DFT results

At the HSE06 level, a (110)-oriented surface of MoVNb2 (space group F-43m, #216) (4.5 Å slab) shows a calculated band gap of 0.0 eV.